According to PBEsol, the band of the Si-N stretch of NH2 bonded to Si (mixed with the motion of the slab's own bonds; 4 modes per cell) at the reacting site before the step N-H* + SiMe3(NMe2) → N-SiMe2(NMe2)* + CH4 on β-Si3N4(0001) with 6.0 NH2/nm² and 6.0 NH/nm² (lateral cell size 1.5 nm²) (remark: such values missed their lab check in r2SCAN+rVV10) has a mean harmonic wavenumber weighted by IR intensity of 827 cm^-1. According to PBEsol at r2SCAN's lattice, a defect pair of nitrogen replacing phosphorus and hydrogen at an interstitial site (N_P–H_i) in GaP (gallium phosphide) (charge 0, C3v symmetry, local vibrational mode: the highest of 4, mainly a stretch of N-H) has a harmonic vibrational frequency (64-site supercell, single k-point) of 2794 cm^-1. At the rev-vdW-DF2 level, the band of the antisymmetric deformation of CH3 bonded to three Ru (2 modes per cell) at the reacting site after the step AlMe2(OiPr) → AlMe(OiPr)* + Me* on Ru(0001) (clean) (lateral cell size 1.0 nm²) (remark: such values missed their lab check in r2SCAN+rVV10; the product may have lower forms) shows a mean harmonic wavenumber weighted by IR intensity of 1268 cm^-1. According to rev-vdW-DF2, the band of the antisymmetric Hf-O stretch of O bonded to three Hf (mixed with the antisymmetric Hf-O stretch of O bonded to two Hf; skeletal bend at Hf bonded to seven O; one mode per cell) at the reacting site after the step (O)2HfCl2* + H2O → (O)2HfCl(OH)* + HCl (earlier: HfCl4 binds at O-H and loses Cl as HCl, then the grafted group loses Cl as HCl to another O-H) on hydroxylated m-HfO2(-111) with 2.3 terminal and 2.3 bridging OH groups per nm² (lateral cell size 1.3 nm²) (remark: such values missed their lab check in r2SCAN+rVV10; the product may have lower forms) has a band position (harmonic approximation) of 822 cm^-1. At the rev-vdW-DF2 level, the band of the O-H stretch of weakly hydrogen-bonded OH bonded to Si (the higher in wavenumber of 2 such; 2 modes per cell) at the reacting site after the step Sn-O-H* + HfCl4 → Sn-O-HfCl3* + HCl (earlier: SnCl4 binds at O-H and loses Cl as HCl, then H2O replaces the grafted group's Cl with OH, releasing HCl (three times)) on α-cristobalite SiO2(101) with 4.9 single silanols per nm² (1.6 nm² cell) (remark: such values missed their lab check in r2SCAN+rVV10; the product may have lower forms) shows a mean harmonic wavenumber weighted by IR intensity of 3614 cm^-1. At the rev-vdW-DF2 level, the band of the Ir-H stretch of IrH bonded to 9 Ir and Si (one mode per cell) at the reacting site before the step SiH3* → SiH2* + H* (earlier: SiH4 dissociates at its bond to H) on Ir(111) (clean) (lateral cell size 1.0 nm²) (remark: such values missed their lab check in r2SCAN+rVV10; one H had left the Si atom beforehand, which the equation doesn't show) shows a band position (harmonic approximation) of 2060 cm^-1. At the PBEsol at r2SCAN's lattice level, interstitial H next to interstitial H in zinc-blende CdTe (space group F-43m) (charge 0, D2d symmetry, local vibrational mode: the 2nd highest of 5, mainly a rattling of the whole H2 molecule, 2-fold degenerate) shows a harmonic vibrational frequency (64-site supercell, single k-point) of 452 cm^-1. At the rev-vdW-DF2 level, the band of the O-H stretch of OH bonded to Ge (one mode per cell) at the reacting site after the step H2O(g) → OH* + H* (at neighbouring atoms of two dimers in one row (bare Ge and bare Ge)) on clean (2 × 1) Si(001) surface (lateral cell size 2.4 nm²) (remark: the product may have lower forms) shows a band position (harmonic approximation) of 3639 cm^-1. According to r2SCAN, a defect pair of molybdenum replacing indium and the oxygen self-interstitial (Mo_In–O_i) in bixbyite indium oxide (charge 0, C1 symmetry, local vibrational mode: the 5th highest of 6, mostly of atoms other than the defect's O, in a phonon gap) (remark: its lab check passed, but had no case like this) has a harmonic wavenumber ν̃ of 278 cm^-1. At the r2SCAN+rVV10 level, the band of the up-and-down vibration of H bonded to three Mo (mixed with the in-plane vibration of H bonded to three Mo; the lower in wavenumber of 2 such; one mode per cell) at the reacting site after the step SiH3* → SiH2* + H* (earlier: SiH4 dissociates at its bond to H) on Mo(110) (clean) (lateral cell size 1.1 nm²) (remark: such values missed their lab check in r2SCAN+rVV10; the product may have lower forms) shows a band position (harmonic approximation) of 1131 cm^-1 and a harmonic wavenumber after deuteration (H → D) of 801 cm^-1. According to r2SCAN, a defect pair of carbon on the silicon site and vanadium replacing silicon in 4H-silicon carbide (space group P63mc, #186) (4H polytype, charge 0, C1 symmetry, local vibrational mode: the 2nd highest of 6, in a phonon gap) (remark: its lab check passed, but had no case like this) has a harmonic wavenumber ν̃ of 701 cm^-1, a harmonic vibrational frequency (96-site supercell, single k-point) of 688 cm^-1, a harmonic vibrational wavenumber after ¹²C → ¹³C isotopic substitution of the defect's C of 698 cm^-1 and a harmonic wavenumber for ¹²C → ¹³C substitution at a site 1.68 Å from the C atom of the defect of 694 cm^-1. At the RPBE at r2SCAN's lattice level, a defect pair of hafnium replacing aluminum and hydrogen at an interstitial site (Hf_Al–H_i) in AlN (aluminum nitride) (charge 0, Cs symmetry, local vibrational mode: the 3rd highest of 3) shows a harmonic wavenumber ν̃ of 1259 cm^-1. At the HSE06 at r2SCAN's lattice level, a defect pair of scandium replacing gallium and the nitrogen self-interstitial (Sc_Ga–N_i) in GaN (gallium nitride) (charge +1, Cs symmetry, local vibrational mode: the highest of 2, mainly a stretch of N-N) shows a harmonic wavenumber ν̃ of 1614 cm^-1. According to PBEsol, the band of the antisymmetric deformation of CH3 bonded to N (3 modes per cell) at the reacting site after the step SiMe3(NMe2) → SiMe3* + NMe2* on bare (110) facet of GaAs (lateral cell size 1.4 nm²) (remark: the product may have lower forms) has a mean harmonic wavenumber weighted by IR intensity of 1422 cm^-1. According to rev-vdW-DF2, the band of the O-H stretch of hydrogen-bonded OH bonded to Ga and In (one mode per cell) at the reacting site before the step O-SiH3* + H2O → O-SiH2(OH)* + H2 (earlier: SiH3(NiPr2) binds at O-H and loses NiPr2 as HNiPr2) on amorphous InGaZnO4 with 6.9 OH/nm² (lateral cell size 1.2 nm²) (remark: such values missed their lab check in r2SCAN+rVV10; one small patch, and a learned potential made the glass) has a band position (harmonic approximation) of 3215 cm^-1. At the r2SCAN level, Al on Ge's site next to P on Ge's site in diamond-cubic Ge (space group Fd-3m) (at the measured lattice, charge 0, C3v symmetry, local vibrational mode: the 2nd highest of 3, 2-fold degenerate) shows a harmonic wavenumber ν̃ of 375 cm^-1 and a harmonic vibrational frequency (64-site supercell, single k-point) of 375 cm^-1. At the PBEsol at r2SCAN's lattice level, a defect pair of carbon replacing oxygen and germanium replacing zirconium (C_O–Ge_Zr) in monoclinic zirconia (charge +2, at a 3-fold site of O, C1 symmetry, local vibrational mode: the 2nd highest of 2) (remark: its lab check passed, but had no case like this) shows a harmonic wavenumber ν̃ of 1308 cm^-1. At the r2SCAN level, Si on Y's site next to interstitial H in cubic Y2O3 (space group Ia-3) (charge +2, C1 symmetry, local vibrational mode: the 4th highest of 7, mainly a stretch of O-Si) (remark: its lab check passed, but had no case like this) shows a harmonic wavenumber ν̃ of 796 cm^-1, a harmonic wavenumber for ²⁸Si → ³⁰Si isotopic substitution at the Si atom of the defect of 785 cm^-1 and a harmonic LVM frequency with one ¹⁶O located 1.68 Å from the defect Si replaced by ¹⁸O of 784 cm^-1. According to HSE06 at r2SCAN's lattice, a defect pair of magnesium replacing aluminum and nitrogen replacing oxygen (Mg_Al–N_O) in theta-alumina (space group C2/m, #12) (charge +1, at a 3-fold site of O, C1 symmetry, local vibrational mode: the only one, mainly a stretch of O-N) (remark: its lab check passed, but had no case like this) has a harmonic wavenumber ν̃ of 1120 cm^-1. At the HSE06 at r2SCAN's lattice level, a defect pair of silicon replacing lanthanum and an oxygen vacancy (Si_La–V_O) in hexagonal lanthanum oxide (charge +3, at a 4-fold site of O, 6-fold site of O and a 4-fold site of O, C1 symmetry, local vibrational mode: the highest of 4) (remark: its lab check passed, but had no case like this) shows a harmonic wavenumber ν̃ of 853 cm^-1. At the r2SCAN+rVV10 level, the band of the Si-Si stretch of SiH3 bonded to Si (mixed with the motion of the slab's own bonds; 2 modes per cell) at the reacting site after the step Si2H6(g) → SiH3* + SiH3* (at the two atoms of one dimer (bare Si and bare Si)) on otherwise H-terminated Si0.75Ge0.25(001)-(2×1) (lateral cell size 2.4 nm²) (remark: the product may have lower forms) shows a mean harmonic wavenumber weighted by IR intensity of 465 cm^-1 and a harmonic wavenumber after deuteration (H → D) of 462 cm^-1. According to RPBE at r2SCAN's lattice, N on O's site next to Na on Zn's site in wurtzite ZnO (space group P63mc) (charge -1, C3v symmetry, local vibrational mode: the 2nd highest of 2, in a phonon gap) (remark: its lab check passed, but had no case like this) has a harmonic wavenumber ν̃ of 374 cm^-1. At the RPBE at r2SCAN's lattice level, a defect pair of carbon replacing phosphorus and oxygen replacing phosphorus (C_P–O_P) in InP (indium phosphide) (charge 0, Cs symmetry, local vibrational mode: the 2nd highest of 6) (remark: the structure may be metastable in r2SCAN) shows a harmonic vibrational frequency (64-site supercell, single k-point) of 518 cm^-1. At the r2SCAN level, a defect pair of nitrogen replacing oxygen and hydrogen at an interstitial site (N_O–H_i) in α-tin monoxide (space group P4/nmm, #129) (charge 0, C1 but nearly Cs symmetry, local vibrational mode: the 2nd highest of 4, a bend or wag of H across its bond to N) shows a harmonic wavenumber ν̃ of 1017 cm^-1, an ω_harm (defect H → D) of 733 cm^-1 and a localised-mode wavenumber in the harmonic approximation for ¹⁵N rather than ¹⁴N on the defect's N site of 1016 cm^-1.